DFT results

DD-RSH-CAM gives Er incorporated on the In sublattice in w-InN an Er–N nearest-neighbour bond length for charge 0 of 2.22 Å and a Δr(Er) from the lattice site, q = 0 of 0.02 Å.